Computed values

Hf₂SnS₃Se₃, freestanding sheet by GGA-PBE => ionization potential (IP) 6.0 eV
In3GaS4, sheet, -1% biaxial strain in its plane by GGA-PBEsol (remark: doubtful) => ionization potential (IP) 6.5 eV
ordered TiS₀.₂₅Se₁.₇₅, freestanding sheet, on the lattice of Sn4SSe7 by GGA-PBE => ionization potential (IP) 5.8 eV
ordered Mo₀.₅W₀.₅S₂, freestanding sheet, +1.5% uniaxial strain in its plane, at right angles to a shortest lattice vector by LAK => ionization potential (IP) 6.0 eV
tin monoselenide (SnSe), freestanding sheet by r²SCAN => ionization potential (IP) 4.4 eV
AlNbAs₂Br₂, freestanding sheet, +0.8% biaxial strain in its plane by GGA-PBEsol (remark: doubtful) => ionization potential (IP) 5.5 eV
ScInSe₃ (scandium indium selenide), freestanding sheet by GGA-PBE => ionization potential (IP) 6.4 eV
TiSSe, freestanding sheet, on the lattice of ZrSSe by DFT-LDA => ionization potential (IP) 6.2 eV